1. Ca2SnS4 [Pnma]: r²SCAN+rVV10 elastic modulus c44 19.8 GPa, elastic modulus c55 20.8 GPa, elastic modulus c66 16.4 GPa
2. SrCu2GaSi [Imm2]: r2SCAN meta-GGA elastic modulus c44 42.6 GPa, elastic modulus c55 52.5 GPa, elastic modulus c66 29.8 GPa
3. Ag2NiMnO4 [P2/m]: r²SCAN+U elastic modulus c11 227 GPa, elastic modulus c12 78.7 GPa, elastic modulus c13 97.7 GPa, elastic modulus c22 244 GPa, elastic modulus c23 93.6 GPa, elastic modulus c33 423 GPa
4. BaGaNbO5 [C2/c]: r2SCAN meta-GGA (remark: elastically unstable) elastic modulus c44 -2.3 GPa, elastic modulus c55 86.8 GPa, elastic modulus c66 52.5 GPa, elastic modulus c15 64.0 GPa, elastic modulus c25 14.5 GPa, elastic modulus c35 -18.8 GPa
5. Mn₂Fe [I4/mmm]: r2SCAN meta-GGA elastic modulus c11 107 GPa, elastic modulus c12 101 GPa, elastic modulus c13 87.7 GPa, elastic modulus c33 118 GPa, elastic modulus c44 111 GPa, elastic modulus c66 112 GPa
6. Ba₂RhPdBi₄ [Amm2]: r²SCAN+rVV10 elastic modulus c44 23.7 GPa, elastic modulus c55 20.3 GPa, elastic modulus c66 21.0 GPa
7. La₂NiPtO₆ [C2/m]: r²SCAN+U (remark: elastically unstable) elastic modulus c46 -40.1 GPa
8. MgCo2Sn2 [Pmmn]: r2SCAN meta-GGA elastic modulus c44 60.5 GPa, elastic modulus c55 59.0 GPa, elastic modulus c66 46.7 GPa